Benchmark for Tl2MnF5·H2O (Cmcm)

Curie-Weiss temperature
- calculated, r²SCAN+U+rVV10: -159 K
- measured: -470 K (magnetic susceptibility)